Task: estimate the hybrid DFT (HSE06) result for Na4SiGeO6 (Cm, monoclinic) ((2+2) SL).
Answer: mean nearest-neighbour (NN) distance of germanium for a coordination number of 4 1.756 Å and mean nearest-neighbour (NN) distance of silicon for a coordination number of 4 1.643 Å

Task: estimate the hybrid DFT (HSE06) result for Zn2SiGeP2Sb2 (P1) (2 + 2 superlattice).
Answer: mean nearest-neighbour (NN) distance of germanium for a coordination number of 4 2.488 Å